We ran hybrid DFT (HSE06) on substitutional silver on the indium site (Ag_In) in bixbyite In2O3 in Ia-3 (charge -1, spin 1/2, on the In site with 6 O at a mean 2.19 Å, about C2 symmetry, nucleus: In with 6 O at 2.15 to 2.23 Å, 3.34 Å from the atom with the most spin, mean of 2 alike) (remark: the isotropic part lacks core polarization) and found that its smallest-magnitude principal value of the ¹¹⁵In hyperfine tensor is -46.6 MHz, its indium-115 hyperfine tensor eigenvalue with the second-largest absolute value is -47.9 MHz and its largest-magnitude principal component of the indium-115 hyperfine interaction is -48.8 MHz.